Calculated properties

Within HSE06, a Zn-for-Hf substitution in hafnium silicate (HfSiO4) (I41/amd) (total spin moment of 2 μB in the +2 charge state and 1 μB in the +1 charge state) (remark: the same atoms are lower as another defect; from an extrapolated curve; such values missed their lab check) is found to have a ΔE_rel at q = +2, initial geometry q = +1 of 0.86 eV and an electron–phonon coupling strength (Huang–Rhys factor) in charge state +2, from the geometry of charge state +1 of 23.

N on O's site next to N on O's site in anatase TiO2 (I41/amd) (charge -1, spin 1/2, about C1 symmetry, nucleus: Ti with 5 O at 1.92 to 2.00 Å and 1 N at 1.97 Å, 1.97 Å from the atom with the most spin) was studied in PBEsol on HSE06 geometries (remark: this charge is never the stable one; the sign means little, as η is near 1), where its nuclear quadrupole coupling constant CQ of ⁴⁷Ti equals -14.6 MHz.

a single Ag adatom at a densely packed step edge of Au(100) was studied in transition-state theory on RPBE with r2SCAN+rVV10's prefactor (remark: the same calculation in r2SCAN+rVV10 missed its lab check on barriers), where its k_hop,down per path (T = 25 °C) equals 7400 s⁻¹, its k_hop,down per path (T = 100 °C) equals 390000 s⁻¹, its k_hop,down per path (T = 250 °C) equals 3.6e+07 s⁻¹ and its k_hop,down per path (T = 400 °C) equals 4.4e+08 s⁻¹.

Within r2SCAN, interstitial H in non-crystalline Ga-Sn oxide of metal ratio Ga:Sn = 1:1 (remark: a learned potential made the glass; not checked against measurements; some of its traps are shallow in r2SCAN, and may ionise in a larger cell) is found to have an inter-site SD of the energy change on going from the hydride to a hydroxyl beside two trapped electrons at net charge -1 of 0.46 eV.